DFT results

Compound	Symmetry	System	Method	Remark	Result
gas-phase dissociation Ta(iPr)Cl4⁻ → Ta(iPr)Cl3⁻ + Cl	-	-	ωB97M-V//ωB97X-D3(BJ)	not checked against measurements	dissociation energy (T = 0 K) 4.61 eV
Cl at the Σ3 (111)[1-10] symmetric tilt grain boundary (coherent twin) in fcc Ir	-	substituting for Ir, 3.12 solute atoms per nm²	r2SCAN + Landauer transport	this method missed its lab check on pure metals' clean boundaries; may not be converged	solute-induced increase in specific grain boundary resistance 0.256 fΩ m²; area-normalized resistance 0.354 fΩ m²; mean electron reflection probability 40.1 %; Landauer conductance per unit cross-sectional area 1.132 ×10¹⁵ S/m²
the gas-phase dissociative electron attachment e⁻ + InCl2(NEt2) → InCl2 + NEt2⁻	-	-	PBE0-D3(BJ)//ωB97X-D3(BJ)	not checked against measurements	thermochemical onset at 0 K 1.63 eV
amorphous Ga-Zn-O with Ga:Zn = 5:1	-	O atom (bonded to 3 Ga; 3.29 Å from the defect) at an O vacancy holding one H (charge -1; as H on metal; the missing O was bonded to 2 Ga and 2 Zn; nearest metals Ga at 1.4 Å, Ga at 1.7 Å, Ga at 2.1 Å, Ga at 3.0 Å and Ga at 3.6 Å)	r²SCAN	not checked against measurements; a learned potential made the glass; metals trap two of the electrons, and in HSE06 such forms are almost never as stable as charge +1; without the cell's charged background, about 0.2 eV higher per unit of positive charge; with the core hole its sign may differ	initial-state O 1s core-level binding energy shift relative to the O average in the defect-free film 0.50 eV; O 1s binding energy shift in the initial-state approximation, relative to the same atom without the defect 0.33 eV
AlMe2Cl adsorbed on bare zinc-blende ZnS(110)	-	molecular adsorption, coverage 0.82 nm⁻²	RPBE-D3//r2SCAN+rVV10	the same calculation in r2SCAN+rVV10 missed its lab check; counts from the monomer, though the vapour can be largely dimers	E$_{slab}$+ads − E$_{slab}$ − E$_{ads}$,free -1.41 eV
the aqueous equilibrium [Cr(H2O)6]³⁺ + CH2N5⁻ ⇌ [Cr(CH3N5)(OH)(H2O)4]²⁺ + H2O	-	ligand, in any protonation state: 5-aminotetrazolate	r2SCAN-D4/SMD//B3LYP-D4 with no outer waters	the same calculation in ωB97M-V/SMD missed its lab check; the method's mean absolute error on like measurements is 8.8 log units	lg K for complex formation at 25 °C 18.2
wurtzite beryllia	-	carbon atom occupying a beryllium lattice site (C$_{\mathrm{Be}}$), using elemental reference phases for the atomic chemical potentials	r2SCAN with HSE06 band edges	not checked against measurements	defect formation energy E^f for a mid-gap Fermi level 9.91 eV; energetically most favorable charge state, Fermi level halfway between VBM and CBM 2 e
tetragonal copper dialuminide	I4/mcm	randomly distributed N interstitials, defect-to-lattice-site ratio 11.9:100	LDA on PBEsol geometries	a cell changed shape, which a film might not allow	Fermi-level DOS per atom 0.27 states/(eV atom)
a-InGaZnO$_{4}$ at a low density of 4.75 g/cm³	-	Zn atom (bonded to 4 O; to 5 O without the defect; 3.34 Å from the defect) at interstitial H (charge +1; as a hydroxyl; nearest metals In at 2.6 Å, In at 2.6 Å, In at 3.0 Å, Ga at 3.0 Å and Zn at 3.3 Å)	LAK on r2SCAN geometries	such values missed their lab check; a learned potential made the glass	zinc-67 quadrupolar coupling C_Q -14.8 MHz
gas-phase dissociative ionization e⁻ + Ir(C4H6) → Ir⁺ + 1,3-C4H6 + 2 e⁻	-	ligand: butadiene	ωB97M-V//ωB97X-D3(BJ)	not checked against measurements; includes a large, rough spin-orbit shift; a ground state's spin is unsure	thermochemical onset at 0 K 10.86 eV
PF$_{3}$ on CO/Rh(111) at a precoverage of 4.0 CO/nm²	-	in-plane cell area 1.01 nm²	rev-vdW-DF2	-	adsorbate net charge from Bader charge analysis 0.14 e; work function change upon adsorption, ΔΦ -0.26 eV; maximum harmonic vibrational wavenumber of the adsorbate 847 cm⁻¹
NiSi	Pnma	MnP-type structure, axes b < a < c, in compression along [001], other stresses relaxed	r²SCAN	-	ε$_{trans}$ along [100] at ε$_{axial}$ = −0.8% -0.1 %; ε$_{trans}$ along [100] at ε$_{axial}$ = −2% -0.2 %; ε$_{trans}$ along [100] at ε$_{axial}$ = −4% -0.3 %; ε$_{trans}$ along [100] at ε$_{axial}$ = −6% -0.2 %; ε$_{trans}$ along [100] at ε$_{axial}$ = −8% -0.1 %; ε$_{trans}$ along [100] at ε$_{axial}$ = −9% -0.2 %
missing O atom near the interface of amorphous HfO$_{2}$ with amorphous In$_{3}$GaZn$_{2}$O$_{8}$	-	2.9 Å into the amorphous In3GaZn2O8 from interface 1, total charge 0, reaction: the O vacancy + H2 → 2 H on its cations	HSE06	one path at one site in one model; not checked against measurements	reverse barrier 1.24 eV
Ba-doped tetragonal (P42/nmc) HfO$_{2}$ with Ba on 3.12% of cation sites and compensating vacancies on 1.56% of O sites	-	zero stress, one Hf$_{31}$BaO$_{63}$ special quasirandom structure (SQS)	LDA	the same calculation in r2SCAN+rVV10 missed its lab check; the tetragonal cell is distorted, and is tetragonal only on average	direction-averaged clamped-strain static permittivity 34.6; lowest principal clamped static permittivity ε^S 27.7; middle principal static relative permittivity at fixed strain 31.1; highest principal static relative permittivity at constant strain 45.1
interstitial metal atom, Cd, in organosilicate low-k dielectric (SiCOH) with [CH3]/[Si] = 2/3	-	cell average, taking the minimum-energy configuration from each cell	PBEsol on r2SCAN geometries	not checked against measurements; the glass is a bond-switching model	ε(2+/+) − E$_{v}$ 1.52 eV; ε(+/0) − E$_{v}$ 1.69 eV
β-Si$_{3}$N$_{4}$(10$\bar{1}$0) after adsorption of 4.5 chlorine atoms per nm² on the clean surface	-	surface area of 1.32 nm² per cell	r2SCAN+rVV10	a rebuilt layer, which a real surface needn't reach	mean net atomic charge (Bader) before modification, surface Si that gains 1 added Cl neighbours 3.12 e; average Bader charge on surface Si atoms with 1 added Cl, after surface modification 3.17 e; ⟨d(Si–N)⟩ of the intact back bonds before modification for surface Si bonded to 1 of the added Cl atoms 1.666 angstrom; mean bond distance from surface Si carrying 1 added Cl to its back-bonded N neighbours, intact bonds, after modification 1.736 angstrom
amorphous In-Ga-Zn oxide (In:Ga:Zn = 2:1:1)	-	H atom (of a hydroxyl; nearest O at 0.980 and 2.06 Å; its O has In at 2.16 Å (which has 5 O), In at 2.22 Å (6 O)) at interstitial H (charge +1; as a hydroxyl; nearest metals Zn at 2.5 Å, In at 2.6 Å, In at 2.7 Å, In at 2.9 Å and In at 3.2 Å)	HSE06 on r2SCAN geometries	such values missed their lab check, which had only other elements; a learned potential made the glass	²H C_Q 0.257 MHz; electric field gradient asymmetry parameter 0.03
pair of neutral P and Xe atoms in vacuum	-	lowest electronic state found, head-on collision, vs. center-of-mass energy	scalar-relativistic MP2	not checked against measurements	minimum approach distance at an energy of 1000 eV 0.578 angstrom
the third transition state in the aqueous cleavage of the Si-C bond of SiF3-CH3 (a cluster model of a low-k organosilicate) by acid hydrolysis with H3O⁺	-	3 further explicit waters, etchant at 1 mol/L, associative path; at this point: Si-O breaks	ωB97M-V/SMD//B3LYP-D4	-	Wiberg bond index (WBI) for the Si-C bond to the departing group 0.81; charge of the central Si in Knizia's intrinsic atomic orbital scheme 1.93 e; IAO charge on the leaving C -0.94 e
a-Al$_{2}$O$_{3}$ with a surface OH coverage of 7.2 per nm²	-	reaction O-H* + AlMe2(OiPr) → O-AlMe2* + iPrOH (AlMe2(OiPr) = isopropoxodimethylaluminium) at a full inhibitor layer of bis(dimethylamino)dimethylsilane (bound by SiMe2(NMe2)2 + H* → SiC4H12N* + C2H7N; 1.8 per nm²), 1.11 nm² supercell, gas pressure 10 Pa	transition-state theory on ωB97M-V//r2SCAN+rVV10	not checked against measurements; one patch of a glass that a learned potential made; the slab has a lower form; with estimated vibrations	log10 of the surface reaction rate constant relative to the adsorbed state, k in s⁻¹, T = 250 °C 0.0
Si–O bond cleavage in Si(OH)$_{2}$F-OH by HF with H$_{3}$O⁺ in aqueous solution	-	3 extra explicit H2O, [preassociated etchant] = 1 M, associative mechanism	r2SCAN-D4/SMD//B3LYP-D4	this method missed its lab check	overall free-energy barrier ΔG‡ (25 °C, largest climb from the reactants or any earlier minimum) 43.7 kJ mol⁻¹; decadic logarithm of the Eyring–Polanyi rate per bond in s⁻¹ at 25 °C with the pre-formed etchant complex at 1 mol dm⁻³ 5.1
amorphous ZrO$_{2}$ film on amorphous Al$_{2}$O$_{3}$	-	O atom (bonded to 3 Zr at 2.08 to 2.25 Å; 5.2 Å from the defect's centre; 4.4 Å into the amorphous ZrO2 from the interface) at an O vacancy (charge +2; 1.7 Å into the amorphous ZrO2 from the interface) in a stack	r2SCAN ΔSCF on HSE06 geometries	atoms' shifts narrowly missed their lab check; one small model of the interface; includes a wider rearrangement of the stack	O 1s core-electron binding energy shift (ΔCEBE), zeroed at the interior average of the amorphous ZrO$_{2}$ film without the defect 0.51 eV
Mo(110) (clean surface)	-	ordered monolayer of the carboxylic acid C13H23F3O2 (R-COOH → RCOO* + ½ H2, R = 12,12,12-trifluorododecyl), coverage 4.77 molecules nm⁻², 1 per surface cell	rev-vdW-DF2	a carboxylate has bent over, and binds through its carbon too	number of gauche defects in the chains 0 per cell; mean number of surface anchoring bonds 6 per molecule; average length of the bonds between the molecule's oxygen and surface molybdenum 2.17 angstrom; average length of the bonds between the molecule's carbon and surface molybdenum 2.45 angstrom
the reaction Al(acac)I2* → AlI2* + acac* on Al/Sc-terminated Al3Sc(111)	-	acac: acetylacetonate	r2SCAN+rVV10//rev-vdW-DF2	the same calculation in rev-vdW-DF2 missed its lab check	activation barrier relative to the adsorbed reactant 0.85 eV; transition-state energy relative to the gas-phase reactant -1.44 eV
gaseous Cu(nacnac)(OH2)	-	nacnac: N,N'-dimethyl-2,4-pentanediiminato	PBE0-D3(BJ)	-	dipole moment of the molecule, μ 3.68 D; ε$_{HOMO}$ -4.71 eV; calculated HOMO-LUMO energy gap 3.74 eV; zero-point vibrational energy (ZPVE) 570.2 kJ mol⁻¹; standard entropy S° at 298 K 519 J/(mol K); harmonic vibrational frequency of the most intense IR band 1538 cm⁻¹
hexagonal WAl$_{5}$	P6$_{3}$22	Al excess of 0.2 at.%	r2SCAN + transition-state theory with r2SCAN vibrations	this method missed its lab check on diffusion in compounds; a lower path may exist	Arrhenius activation energy of the c-axis mass-transport diffusion coefficient of complete formula units (not a tracer coefficient) at 300 °C 5.24 eV; log10 of the mass-transport (not tracer) diffusion coefficient of whole formula units in cm²/s at 100 °C along the c axis -72.0; log10 of the mass-transport (not tracer) diffusion coefficient of whole formula units in cm²/s at 300 °C along the c axis -47.3; log10 of the mass-transport (not tracer) diffusion coefficient of whole formula units in cm²/s at 400 °C along the c axis -40.5; c-axis Arrhenius prefactor of the net-transport diffusivity of formula units, non-tracer 0.05 cm²/s; pressure-derived activation volume V$_{a}$ of the formula-unit mass-transport diffusivity (non-tracer), along [001] 0.99 atomic volumes
monoclinic Al$_{7}$InN$_{8}$	Cm	interstitial sodium atom (Na$_{\mathrm{i}}$), ordered phase of the alloy	DD-RSH-CAM	-	r$_{min}$(Na–N), charge state q = +1 2.10 angstrom
a-InGaZnO (In:Ga:Zn = 3:2:1)	-	O atom (of a hydroxyl; neighbours In at 2.04 Å (which has 5 O), In at 2.16 Å (6 O); H at 0.984 Å; 0.98 Å from the defect) at interstitial H (charge -1; as a hydroxyl; nearest metals In at 2.6 Å, In at 2.7 Å, In at 2.9 Å, In at 2.9 Å and Ga at 3.2 Å)	HSE06 ΔSCF on r2SCAN geometries	a learned potential made the glass; it may ionize in a larger cell; metals trap two of the electrons, and in HSE06 such forms are almost never as stable as charge +1; without the cell's charged background, about 0.2 eV higher per unit of positive charge	XPS chemical shift ΔE$_{b}$ of the O 1s level relative to its mean in the defect-free film 1.30 eV
TS2 (TaO(OH)$_{2}$-OTaO(OH)$_{2}$ + H$_{2}$SO$_{4}$, Ta–O cleavage, Ta$_{2}$O$_{5}$ cluster model, aq.)	-	3 further explicit waters, etchant at 1 mol/L, its parts already together, a path on which the metal first binds the new group; at this point: H transfer	ωB97M-V/SMD//B3LYP-D4	-	Wiberg bond index (WBI) for the Ta-O bond to the departing group 0.51; charge of the central Ta in Knizia's intrinsic atomic orbital scheme 2.01 e; IAO charge on the leaving O -0.83 e
orthorhombic NiNbAs	Pnma	r²SCAN geometry, b < a < c setting	r2SCAN with spin–orbit coupling + Boltzmann transport with a constant relaxation time	the same calculation in r2SCAN missed its lab check on Hall coefficients for a constant mean free path	ordinary R$_{H}$ at 295 K (H ∥ a, low-field limit, negative if electron-like) 14.7 ×10⁻¹⁰ m³/C; initial slope dρ_H/dB of the ordinary Hall resistivity for B ∥ b at 295 K (negative if electron-like) 28.9 ×10⁻¹⁰ m³/C; normal Hall coefficient at 295 K in a weak magnetic field parallel to c (negative for n-type conduction) -26.5 ×10⁻¹⁰ m³/C; low-field ordinary Hall constant at 295 K, averaged over field directions (positive if hole-like) 5.69 ×10⁻¹⁰ m³/C
a-InGaZnO (In:Ga:Zn = 1:1:2)	-	In atom (neighbours O at 2.09, 2.15, 2.18, 2.25 and 2.28 Å; nearest metal Zn at 2.80 Å; 2.13 Å from the defect) at an O vacancy (charge +1; the missing O was bonded to 1 In, 1 Ga and 2 Zn; nearest metals Ga at 1.9 Å, Zn at 1.9 Å, In at 2.1 Å, Zn at 2.4 Å and In at 3.3 Å)	HSE06 on r2SCAN geometries	not checked against measurements; a learned potential made the glass; it may ionize in a larger cell; this method's Ga and In couplings were 30 to 70% too small in two measured radicals; the isotropic part lacks core polarization; this form is never the stable one in HSE06	¹¹⁵In isotropic hyperfine coupling constant 221 MHz; smallest-magnitude principal value of the ¹¹⁵In hyperfine tensor 199 MHz; principal ¹¹⁵In hyperfine coupling constant of intermediate magnitude 202 MHz; ¹¹⁵In hyperfine coupling tensor principal component (largest in magnitude) 262 MHz
Cs single atom on freestanding graphene with a one-hexagon pore whose 6 edge atoms are singly passivated by F	-	-	rev-vdW-DF2 on r2SCAN+rVV10 geometries	the same calculation in r2SCAN+rVV10 missed its lab check	maximum binding energy over all sites, relative to the free atom (positive = bound) 1.81 eV; relative energy of the permeation transition state (reference: isolated atom) 1.39 eV; ΔE at the most stable site, relative to an adatom on the defect-free sheet -0.28 eV; energy relative to an adatom on the pristine sheet at the transition state for passing through 2.92 eV